First-principles data

1. surface reaction CH3CH2CH2CH2_ads → CH3CH2CH2CH_ads + H_ads on single-crystal Ir(111): harmonic transition-state theory on RPBE//rev-vdW-DF2 log10 of the forward rate constant in s⁻¹ (200 °C) 10.3, log10 of the forward rate constant in s⁻¹ (300 °C) 10.8, log10 of the forward rate constant in s⁻¹ (400 °C) 11.1, log10 of the backward rate constant in s⁻¹ (300 °C, per site at unit coverages) 8.6
2. Langmuir–Hinshelwood step H* + Ti(CH3)Cl3* → TiCl3* + CH4* over silicon-terminated C49-TiSi2(021) (a < c < b cell): harmonic transition-state theory on optB88-vdW//rev-vdW-DF2 (remark: the same calculation in rev-vdW-DF2 missed its lab check on barriers; a lower minimum lies just before the saddle; DFT didn't follow the whole path) log10 of the forward rate constant in s⁻¹ (200 °C, per site at unit coverages) 6.9, log10 of the forward rate constant in s⁻¹ (300 °C, per site at unit coverages) 7.7, log10 of the forward rate constant in s⁻¹ (400 °C, per site at unit coverages) 8.2